First-principles data

TiRu4Mo3 in I4/mmm by WC => computed band gap 0.00 eV
TaHf3Se8 in P-3m1 by MS-B86bl => computed band gap 0.00 eV
Fe3Ce2LaGe9 in Fmm2, +1.5% biaxial strain in the (001) plane by HSE06 hybrid DFT => computed band gap 0.00 eV
Ir4MnGe6 in I-42m, on the lattice of MnCo4Ge6 by r2SCAN meta-GGA => computed band gap 0.00 eV
C4H9NO2Se in P-1 by DD-r²SCANH => computed band gap 6.82 eV
BiInCs2Br6 in Fm-3m, +1% biaxial strain in the (001) plane by GGA-PBEsol => computed band gap 0.43 eV
BiGa2FeO6 in R3, on the lattice of BiIn2FeO6 by GW (G0W0@HSE06) => computed band gap 3.30 eV
In2Sr3O4Te2 in R-3m, at 6 GPa by OFR2 => computed band gap 0.00 eV
Sn4GeS4Se6 in P3m1, +3.6% uniaxial strain along [0001] by PBE0 (remark: doubtful: the run may have ended in a false, metastable or unconverged electronic or spin state) => computed band gap 1.34 eV
zinc telluride (ZnTe) in P6_422, -1.2% biaxial strain in the (11-20) plane by HSE06 hybrid DFT => computed band gap 1.26 eV [experiment: unstrained ZnTe (F-43m): band gap 2.26 eV (bulk)]
ordered AlAs0.375Sb0.625 in R3m, R3m order with 38% unlike pairs by HSE06 hybrid DFT => computed band gap 1.11 eV
Zr2Cu4Te5S in Cm by rev-vdW-DF2 (remark: doubtful: the gap is so narrow that the bands may be crossed or inverted) => computed band gap 0.11 eV